DFT results

HSE06+D3(BJ)//r2SCAN+rVV10 gives a 4-atom Cu cluster on bare monoclinic WO3(001) (lowest form found, unreacted with the surface) (remark: the same calculation in r2SCAN+rVV10 missed its lab check; the program warned about an electronic state) an Eb = [n E_adatom/slab − E_cluster/slab − (n − 1) E_slab]/n of -0.15 eV, a binding energy per atom relative to free atoms (positive = bound) of 2.52 eV and a fragmentation energy into adsorbed clusters of 2 and 2 atoms of 0.86 eV.